Simulation summary

Within LDA, the (10-10) face of trigonal ZnMo2 (space group P-3m1) (19.1 Å thick) is found to have a DOS near EF (about ±0.2 eV) of 0.642 states/eV per atom.

monoclinic GaFe5 (space group C2/m) was studied in PBEsol, where its DOS near EF (about ±0.2 eV) equals 0.678 states/eV per atom, its spin polarization around the Fermi energy equals 5.78 %, its arithmetic mean of the Voigt and Reuss shear moduli equals 87.43 GPa, its isotropic Young's modulus in the Voigt–Reuss–Hill (VRH) scheme equals 228.1 GPa, its highest spin magnetic moment among all atomic sites equals 2.284 Bohr magnetons and its Hill-averaged Poisson ratio equals 0.304.

monoclinic LaBa3O4 (space group C2/m) was studied in LDA, where its DOS near EF (about ±0.2 eV) equals 0.230 states/eV per atom.

Within PBEsol, the (11-20) face of AlB2-type uranium disilicide (4.0 Å thick) is found to have a DOS near EF (about ±0.2 eV) of 2.072 states/eV per atom, a spin polarization around the Fermi energy of 80.25 % and a highest spin magnetic moment among all atomic sites of 1.750 Bohr magnetons.